As for Ge in plane 1 (site 2, with 2 Ge and 2 Si as neighbours) at a contact of amorphous Ti0.50(Si,Ge)0.50 on Si0.5Ge0.5, sample 7 / r²SCAN (VASP, relaxed) / segregation energy ΔE_seg vs. bulk: -0.581 eV / change in electron Schottky barrier height: -0.439 eV / volume change on adding the dopant: 0.715 Å^3
arsenic dopant replacing silicon at site 1 of atomic plane 5 (coordinated by 4 Si) at the interface between silicon and amorphous Mo0.33Si0.67, sample 1 / r²SCAN (VASP, relaxed, k points: 6) / segregation energy ΔE_seg vs. bulk: -0.39 eV / change in electron Schottky barrier height: -0.765 eV / volume change on adding the dopant: 1.82 Å^3
Se for Si in plane 2 (site 1, with 3 Ge and 1 Si as neighbours) at a contact of amorphous Ti0.50(Si,Ge)0.50 on Si0.5Ge0.5, wide sample 1 / r²SCAN (VASP, relaxed) / segregation energy ΔE_seg vs. bulk: -1.55 eV / change in electron Schottky barrier height: -0.328 eV / volume change on adding the dopant: 2.60 Å^3
P impurity occupying Si site 1 in layer 3 of an amorphous Ti0.50(Si,Ge)0.50 contact to Si0.5Ge0.5 (1 Ge and 3 Si neighbors, wide sample 10) / r²SCAN (VASP, unrelaxed) / segregation energy ΔE_seg vs. bulk: -0.715 eV / change in electron Schottky barrier height: -0.341 eV
Se substituting for Si in the film (site 15, 7 Ti and 2 Si neighbors) of the amorphous Ti0.50Si0.50/Si contact (wide sample 5) / PET-MAD (a learned potential, unrelaxed) / segregation energy ΔE_seg vs. bulk: -0.454 eV
B substituting for Si in atomic plane 4 of the interface between amorphous Ti0.33(Si,Ge)0.67 and Si0.5Ge0.5 (site 2, coordinated by 3 Ge and 1 Si, sample 4) / PET-MAD (a learned potential, unrelaxed) / segregation energy ΔE_seg vs. bulk: -0.0351 eV
antimony dopant replacing silicon at site 1 of atomic plane 4 (coordinated by 4 Si) at the interface between silicon and amorphous Ni0.50Si0.50, sample 1 / r²SCAN (VASP, relaxed) / segregation energy ΔE_seg vs. bulk: -0.37 eV / change in electron Schottky barrier height: -0.722 eV / volume change on adding the dopant: 7.24 Å^3
arsenic dopant replacing silicon at site 4 of atomic plane 3 (coordinated by 4 Si) at the interface between silicon and amorphous Ti0.50Si0.50, sample 17 / HSE06 with spin–orbit coupling / segregation energy ΔE_seg vs. bulk: -0.433 eV / change in electron Schottky barrier height: -0.260 eV
S for Ge in plane 3 (site 7, with 2 Ge and 2 Si as neighbours) at a contact of amorphous Ti0.50(Si,Ge)0.50 on Si0.5Ge0.5, wide sample 1 / PET-MAD (a learned potential, unrelaxed) / segregation energy ΔE_seg vs. bulk: -0.714 eV
In for Si in plane 1 (site 2, with 4 Si as neighbours) at a contact of amorphous Ti0.50Si0.50 on Si, sample 20 / PET-MAD (a learned potential, unrelaxed) / segregation energy ΔE_seg vs. bulk: -0.513 eV
Sb for Si in plane 2 (site 2, with 4 Si as neighbours) at a contact of amorphous Ti0.50Si0.50 on Si, sample 10 / r²SCAN (VASP, relaxed, force limit: 0.01, spin orbit: False) / segregation energy ΔE_seg vs. bulk: -0.626 eV / change in electron Schottky barrier height: -0.244 eV / volume change on adding the dopant: 7.74 Å^3
Si0.5Ge0.5 contacted by amorphous Ti0.50(Si,Ge)0.50 (wide sample 7) with In in place of Ge at site 5 of plane 3 (neighboring atoms: 2 Ge, 2 Si) / r²SCAN (VASP, relaxed) / segregation energy ΔE_seg vs. bulk: -0.321 eV / change in electron Schottky barrier height: 0.0856 eV / volume change on adding the dopant: 0.245 Å^3
Si/amorphous Ti0.62Si0.38 interface (sample 2) with S in place of Si at site 1 of layer 1 (neighboring atoms: 2 Ti and 5 Si) / HSE06 with spin–orbit coupling / segregation energy ΔE_seg vs. bulk: -1.59 eV / change in electron Schottky barrier height: 0.0164 eV
In for Si in plane 2 (site 1, with 4 Si as neighbours) at a contact of amorphous Pt0.50Si0.50 on Si, sample 1 / r²SCAN (VASP, relaxed, spin orbit: False) / segregation energy ΔE_seg vs. bulk: -0.301 eV / change in electron Schottky barrier height: -0.0967 eV / volume change on adding the dopant: 3.18 Å^3
Sb for Ge in plane 2 (site 3, with 4 Si as neighbours) at a contact of amorphous Ti0.50(Si,Ge)0.50 on Si0.5Ge0.5, sample 15 / PET-MAD (a learned potential, unrelaxed) / segregation energy ΔE_seg vs. bulk: -0.316 eV
Sn for Si in plane 4 (site 1, with 4 Si as neighbours) at a contact of amorphous Zr0.50Si0.50 on Si, sample 2 / PET-MAD (a learned potential, unrelaxed) / segregation energy ΔE_seg vs. bulk: 0.149 eV
Ga-doped a-Ti0.50Si0.50/Si contact (sample 15, dopant on Si site 8 in the film, coordination 7 Ti + 2 Si) / PET-MAD (a learned potential, unrelaxed) / segregation energy ΔE_seg vs. bulk: 0.283 eV
tin impurity at germanium site 4 (layer 1, surrounded by 2 Ti and 2 Si atoms) in wide sample 5 of the junction between Si0.5Ge0.5 and amorphous Ti0.50(Si,Ge)0.50 / HSE06 with spin–orbit coupling / segregation energy ΔE_seg vs. bulk: -0.424 eV / change in electron Schottky barrier height: -0.0246 eV
As for Ge in plane 3 (site 1, with 4 Ge as neighbours) at a contact of amorphous Ti0.50Ge0.50 on Ge, sample 2 / HSE06 with spin–orbit coupling / segregation energy ΔE_seg vs. bulk: -0.697 eV / change in electron Schottky barrier height: -0.371 eV
substitutional Ga on Ge site 5 (3 Ti, 2 Ge and 1 Si neighbors) in the amorphous Ti0.33(Si,Ge)0.67 contact film on Si0.5Ge0.5 (sample 4) / PET-MAD (a learned potential, unrelaxed) / segregation energy ΔE_seg vs. bulk: -0.126 eV
In for Si in plane 2 (site 4, with 4 Si as neighbours) at a contact of amorphous Mo0.33Si0.67 on Si, sample 2 / r²SCAN (VASP, relaxed) / segregation energy ΔE_seg vs. bulk: -1.28 eV / change in electron Schottky barrier height: 0.0883 eV / volume change on adding the dopant: 11.2 Å^3
Sn-doped a-Ti0.50Si0.50/Si contact (sample 14, dopant on Si site 3 in the film, coordination 7 Ti + 3 Si) / HSE06 with spin–orbit coupling / segregation energy ΔE_seg vs. bulk: 0.466 eV / change in electron Schottky barrier height: 0.121 eV
boron dopant replacing silicon at site 2 of atomic plane 2 (coordinated by 4 Si) at the interface between silicon and amorphous Ti0.50Si0.50, sample 10 / HSE06 with spin–orbit coupling / segregation energy ΔE_seg vs. bulk: -0.706 eV / change in electron Schottky barrier height: 0.409 eV